Calculated properties

## Ru2PdAl3 in Cmmm
PBEsol results
longitudinal wave speed c$_{L}$ in a polycrystal: 6.708 km s⁻¹
v$_{t}$ (polycrystal): 3.831 km s⁻¹
θ$_{D}$^el: 534.3 K

## rock-salt SnSe in Fm-3m
r2SCAN results
longitudinal wave speed c$_{L}$ in a polycrystal: 3.995 km s⁻¹
v$_{t}$ (polycrystal): 2.265 km s⁻¹
θ$_{D}$^el: 249.5 K
experimental value: SnSe (Pnma): longitudinal speed of sound = 2730 m/s (ultrasonic pulse echo), transverse speed of sound = 1250 m/s (ultrasonic pulse echo), Debye temperature = 142 K (300 K, from elastic constants, from measured mean sound velocity, ultrasonic pulse-echo)

## monoclinic In$_{4}$NSbPAs in Cm
MACE-MPA-0 (machine-learned potential) results
longitudinal wave speed c$_{L}$ in a polycrystal: 4.048 km s⁻¹
v$_{t}$ (polycrystal): 2.012 km s⁻¹
θ$_{D}$^el: 227.1 K

## tetragonal Al$_{3}$W$_{8}$B in P422
HSE06 results
longitudinal wave speed c$_{L}$ in a polycrystal: 5.473 km s⁻¹
v$_{t}$ (polycrystal): 2.975 km s⁻¹
θ$_{D}$^el: 406.2 K

## cubic FeLaSr$_{2}$O$_{6}$ in Fm-3m
MACE-MPA-0 (machine-learned potential) results
remark: not the ground state
longitudinal wave speed c$_{L}$ in a polycrystal: 5.559 km s⁻¹
v$_{t}$ (polycrystal): 2.694 km s⁻¹
θ$_{D}$^el: 369.3 K

## monoclinic ordered InSb$_{0.5}$P$_{0.5}$ in Cm
PET-MAD-S 1.6 (machine-learned potential) results
longitudinal wave speed c$_{L}$ in a polycrystal: 4.005 km s⁻¹
v$_{t}$ (polycrystal): 2.148 km s⁻¹
θ$_{D}$^el: 229.7 K

## orthorhombic ordered BeTe$_{0.5}$Se$_{0.5}$ in Cmmm
PBEsol results
longitudinal wave speed c$_{L}$ in a polycrystal: 4.739 km s⁻¹
v$_{t}$ (polycrystal): 2.577 km s⁻¹
θ$_{D}$^el: 313.8 K

## cubic AlAgRb$_{2}$I$_{6}$ in Fm-3m
PBEsol results
longitudinal wave speed c$_{L}$ in a polycrystal: 2.780 km s⁻¹
v$_{t}$ (polycrystal): 1.400 km s⁻¹
θ$_{D}$^el: 140.2 K

## Al2PAs in P21/m
r2SCAN results
longitudinal wave speed c$_{L}$ in a polycrystal: 6.718 km s⁻¹
v$_{t}$ (polycrystal): 3.872 km s⁻¹
θ$_{D}$^el: 454.0 K

## orthorhombic ordered Hf$_{0.25}$Zr$_{0.75}$AuAl in Imm2
PBEsol results
remark: doubtful: it relaxed to a cell whose proportions differ from the given one's by over 8%
longitudinal wave speed c$_{L}$ in a polycrystal: 4.089 km s⁻¹
v$_{t}$ (polycrystal): 2.062 km s⁻¹
θ$_{D}$^el: 262.6 K

## cubic AuPt$_{7}$ in Fm-3m
PBEsol results
longitudinal wave speed c$_{L}$ in a polycrystal: 4.110 km s⁻¹
v$_{t}$ (polycrystal): 1.749 km s⁻¹
θ$_{D}$^el: 237.3 K

## monoclinic BiTl$_{2}$YSe$_{3}$S in Pm
PBEsol results
longitudinal wave speed c$_{L}$ in a polycrystal: 3.245 km s⁻¹
v$_{t}$ (polycrystal): 1.815 km s⁻¹
θ$_{D}$^el: 198.7 K

## Co3Ag2Cu in C2/m
PBEsol results
longitudinal wave speed c$_{L}$ in a polycrystal: 4.971 km s⁻¹
v$_{t}$ (polycrystal): 2.494 km s⁻¹
θ$_{D}$^el: 355.8 K

## half-Heusler sodium zinc antimonide in F-43m
LDA results
longitudinal wave speed c$_{L}$ in a polycrystal: 4.075 km s⁻¹
v$_{t}$ (polycrystal): 2.384 km s⁻¹
θ$_{D}$^el: 281.3 K

## NaMgBi in F-43m
AM05 results
longitudinal wave speed c$_{L}$ in a polycrystal: 3.272 km s⁻¹
v$_{t}$ (polycrystal): 1.886 km s⁻¹
θ$_{D}$^el: 201.3 K

## monoclinic ordered Sn$_{0.75}$Ge$_{0.25}$Se$_{2}$ in C2
r2SCAN results
longitudinal wave speed c$_{L}$ in a polycrystal: 2.403 km s⁻¹
v$_{t}$ (polycrystal): 1.384 km s⁻¹
θ$_{D}$^el: 144.8 K

## tetragonal Rh$_{3}$IrMo$_{4}$ in I4/mmm
PBEsol results
longitudinal wave speed c$_{L}$ in a polycrystal: 6.469 km s⁻¹
v$_{t}$ (polycrystal): 3.649 km s⁻¹
θ$_{D}$^el: 497.6 K

## cubic PbSr$_{2}$ in Fm-3m
PET-OMat-S (machine-learned potential) results
longitudinal wave speed c$_{L}$ in a polycrystal: 2.889 km s⁻¹
v$_{t}$ (polycrystal): 1.722 km s⁻¹
θ$_{D}$^el: 160.4 K

## Ca2RhNi2 in Immm
PBEsol results
longitudinal wave speed c$_{L}$ in a polycrystal: 4.969 km s⁻¹
v$_{t}$ (polycrystal): 2.639 km s⁻¹
θ$_{D}$^el: 335.5 K

## orthorhombic ordered GdNiSi$_{2.5}$Ge$_{0.5}$ in Amm2
r2SCAN results
longitudinal wave speed c$_{L}$ in a polycrystal: 5.584 km s⁻¹
v$_{t}$ (polycrystal): 3.175 km s⁻¹
θ$_{D}$^el: 415.5 K

## cubic Ba$_{2}$P in Fm-3m
PET-OMat-S (machine-learned potential) results
longitudinal wave speed c$_{L}$ in a polycrystal: 3.263 km s⁻¹
v$_{t}$ (polycrystal): 1.768 km s⁻¹
θ$_{D}$^el: 173.9 K

## orthorhombic Zr$_{3}$Mg in Pmm2
PBEsol results
longitudinal wave speed c$_{L}$ in a polycrystal: 4.670 km s⁻¹
v$_{t}$ (polycrystal): 2.350 km s⁻¹
θ$_{D}$^el: 279.9 K

## cubic IrFe$_{3}$ in Pm-3n
SevenNet-0 (machine-learned potential) results
longitudinal wave speed c$_{L}$ in a polycrystal: 4.833 km s⁻¹
v$_{t}$ (polycrystal): 1.627 km s⁻¹
θ$_{D}$^el: 236.4 K

## monoclinic ordered In$_{0.25}$Al$_{0.5}$Ga$_{0.25}$P$_{0.25}$Sb$_{0.75}$ in Cm
PBEsol results
longitudinal wave speed c$_{L}$ in a polycrystal: 4.478 km s⁻¹
v$_{t}$ (polycrystal): 2.490 km s⁻¹
θ$_{D}$^el: 272.4 K